crystal, space group, system, method, result, experiment
CsH, "I41/amd, tetragonal", no spin, r2SCAN+rVV10, calculated minimum vertical gap between the valence and conduction bands 2.56 eV, CsH (Fm-3m): band gap 4.4 eV (at zero pressure)
SrPa2O6, "Fddd, orthorhombic", -, r2SCAN meta-GGA, calculated minimum vertical gap between the valence and conduction bands 3.43 eV, -
RuP4, "P21/c, monoclinic", -, HSE06 hybrid DFT, calculated minimum vertical gap between the valence and conduction bands 2.08 eV, "RuP4 (r, CdP4 type, P21/c): band gap 0.38 eV (powder, 300 to 500 K, thermal gap, twice the resistivity activation energy, resistivity vs temperature)"
Cs2NaAuF6, "I4/mmm, tetragonal", -, HSE06 hybrid DFT, calculated minimum vertical gap between the valence and conduction bands 3.28 eV, -
LiScAs2O7, "C2, monoclinic", -, HSE06 hybrid DFT, calculated minimum vertical gap between the valence and conduction bands 6.00 eV, -
BaCuAs, "P63/mmc, hexagonal", -, HSE06 hybrid DFT, calculated minimum vertical gap between the valence and conduction bands 0.73 eV, -
elpasolite-type Cs2AgInF6, -, -, HSE06 hybrid DFT, calculated minimum vertical gap between the valence and conduction bands 4.30 eV; calculated density 5.21 g cm⁻³; E_hull (compound itself excluded from the hull) -35 meV/atom, -
LiAg3O2, "Ibam, orthorhombic", -, GGA-PBE, calculated minimum vertical gap between the valence and conduction bands 0.76 eV, -
BaFe(CO3)2, "R-3m, rhombohedral", -, r2SCAN meta-GGA, calculated minimum vertical gap between the valence and conduction bands 1.05 eV, -
α-PbF2, Pnma, -, HSE06 hybrid DFT, calculated minimum vertical gap between the valence and conduction bands 5.87 eV; calculated density 8.17 g cm⁻³; E_hull (compound itself excluded from the hull) 17 meV/atom, "density 8.37 g/cm³ (α, PbCl2 type, X-ray); PbF2 (CaF2 type, Fm-3m): band gap 5.0 eV (approximate)"
Li2BeP4O12, "C2221, orthorhombic", -, HSE06 hybrid DFT, calculated minimum vertical gap between the valence and conduction bands 7.32 eV; calculated density 2.22 g cm⁻³; E_hull (compound itself excluded from the hull) 101 meV/atom, -
LiBaAs, P63/mmc, -, HSE06 hybrid DFT, calculated minimum vertical gap between the valence and conduction bands 1.55 eV; calculated density 4.47 g cm⁻³, -
BaSc2OF6, "P4/mbm, tetragonal", -, HSE06 hybrid DFT, calculated minimum vertical gap between the valence and conduction bands 5.82 eV, -
FeSbTe, "P21/c, monoclinic", -, HSE06 hybrid DFT, calculated minimum vertical gap between the valence and conduction bands 1.30 eV, -
K2Ge4O9, "P63/m, hexagonal", -, r2SCAN meta-GGA, calculated minimum vertical gap between the valence and conduction bands 3.86 eV, -
Cs2BaSrBi2, "Pmn21, orthorhombic", -, HSE06 hybrid DFT, calculated minimum vertical gap between the valence and conduction bands 1.39 eV, -